Calculated properties

a free-standing (011) film of 12 cation layers cut from polar orthorhombic (Pca21) HfO2, polar axis c, with 3 H2O taken up on each face and 1 × (H⁺ taken off on the positive face and H⁺ added on the negative face) per 37 Å² cell | r2SCAN+rVV10 (remark: not checked against measurements) | average cation Bader charge in cation layer 7 (counted from the positive polar surface) 2.66 e | average cation Bader charge in cation layer 8 (counted from the positive polar surface) 2.66 e | average cation Bader charge in cation layer 9 (counted from the positive polar surface) 2.66 e | average cation Bader charge in cation layer 10 (counted from the positive polar surface) 2.66 e | average cation Bader charge in cation layer 11 (counted from the positive polar surface) 2.66 e | average cation Bader charge in cation layer 12 (counted from the positive polar surface) 2.65 e
a free-standing (101) film of 8 cation layers cut from polar orthorhombic (Pca21) Hf0.5Zr0.5O2, polar axis c, Hf and Zr in alternate planes, with 3 H2O taken up on each face per 37 Å² cell | r2SCAN+rVV10 (remark: not checked against measurements; it may have no barrier to the lower form; only metastable) | average cation Bader charge in cation layer 7 (counted from the positive polar surface) 2.68 e | average cation Bader charge in cation layer 8 (counted from the positive polar surface) 2.69 e